Calculations on C4H6N4O3Se2 (space group P-1) (-2.4% biaxial strain in the (100) plane, other dimensions held) with r2SCAN+D3(BJ) yield an avg. NN distance r_NN of 1.259 Å, a shortest O nearest-neighbour distance of 1.235 Å and a first-shell O bond distance (max.) of 1.613 Å.

With r2SCAN+rVV10, we obtain for SnGeO2 (space group Pc) (+1% biaxial strain in the (010) plane, other dimensions held) an avg. NN distance r_NN of 1.963 Å, a shortest Ge nearest-neighbour distance of 1.888 Å and a first-shell Ge bond distance (max.) of 1.938 Å.

With DFT (PBEsol), we obtain for Fe6Pt5Ni (space group Immm) (+2% biaxial strain in the (100) plane, other dimensions held) an avg. NN distance r_NN of 2.640 Å, a shortest Pt nearest-neighbour distance of 2.608 Å and a first-shell Pt bond distance (max.) of 2.782 Å.

With r2SCAN+D3(BJ), we obtain for ZrTeSe (space group P-3m1) (on the lattice of PdTeSe) an avg. NN distance r_NN of 2.661 Å and a mean bond length between the Zr site and its 6 nearest neighbours of 2.681 Å.

With HSE06 hybrid DFT, we obtain for ZnN6 (space group C2) (-3% biaxial strain in the (001) plane, other dimensions held) an avg. NN distance r_NN of 1.279 Å, a shortest N nearest-neighbour distance of 1.133 Å and a first-shell N bond distance (max.) of 1.216 Å.

Calculations on LuInO3 (space group R3c) (on the lattice of LuBiO3) with HSE06 hybrid DFT yield an avg. NN distance r_NN of 2.261 Å and a mean bond length between the In site and its 6 nearest neighbours of 2.339 Å.

With r2SCAN meta-GGA, we obtain for Ga4NAs3 (space group P3m1) (on the lattice of Ga4NP3) an avg. NN distance r_NN of 2.200 Å and a mean bond length between the As site and its 4 nearest neighbours of 2.329 Å.

Calculations on KSbTe2 (space group R3m) (on the lattice of RbSbTe2) with DFT (PBEsol) yield an avg. NN distance r_NN of 3.217 Å and a mean bond length between the K site and its 6 nearest neighbours of 3.608 Å.